{"compound": "Bi3AsS2Te4", "space_group": "R3m", "system": "on the lattice of Bi3SbS2Te4", "method": "r²SCAN+D3(BJ)", "electron effective mass m* [mₑ]": 0.22}
{"compound": "Al7P2As3Bi2", "space_group": "R3m", "system": "+1.6% biaxial strain in the (0001) plane, other dimensions held", "method": "SevenNet-0 (machine-learned potential)", "total energy per atom referenced to zero strain [meV per atom]": 4.953, "⟨σ_∥⟩ (tension positive) [GPa]": 1.930}
{"compound": "ordered CdS0.6Te0.4", "space_group": "Imm2", "method": "Stillinger-Weber (force field)", "bulk modulus K [GPa]": 52}
{"compound": "NaLiGeTeO6", "space_group": "R3", "system": "-2% biaxial strain in the (0001) plane", "method": "r²SCAN", "mean atomic volume [Å³/atom]": 11.1}
{"compound": "TiHfSi2O8", "space_group": "I-4m2", "method": "vdW-DF2", "mean atomic volume [Å³/atom]": 10.9}
{"compound": "Hf-In-Bi compound Hf4InBi", "space_group": "Cmmm", "method": "HSE06", "theoretical band-gap energy [eV]": 0.00}
{"compound": "ordered CdS0.5Se0.5", "space_group": "Cccm", "method": "SevenNet-0 (machine-learned potential)", "mean atomic volume [Å³/atom]": 22.3}
{"compound": "V-Ta compound V5Ta", "space_group": "P-62m", "method": "HSE06", "theoretical band-gap energy [eV]": 0.00}